Calculations on the reaction Rh(MeCp)* → Rh(cyclo[C(CH2)CHCHCHCH])* + H* on Rh(211) precovered with 5.6 O per nm² (1.07 nm² cell) with RPBE//rev-vdW-DF2 (remark: the search may have missed a lower arrangement of the layer) yield an activation barrier from the adsorbed reactant of 1.00 eV and a reverse activation barrier from the separately adsorbed products of 0.95 eV.